First-principles data

transition-state theory on ωB97M-V//r2SCAN+rVV10 gives HfCl4 adsorbed on a full inhibitor layer of pinacolborane (bound by HBpin + H* → BC6H12O2* + H2; 3.3 per nm²) on amorphous HfO2 with 6.7 OH per 100 Å² of surface (lateral cell area: 1.19 nm²) (remark: not checked against measurements; one patch of a glass that a learned potential made; with estimated vibrations) a log10 of the first-order rate constant for molecular desorption in s⁻¹ at 150 °C of 11.8 and a log10 of the first-order rate constant for molecular desorption in s⁻¹ at 250 °C of 12.8.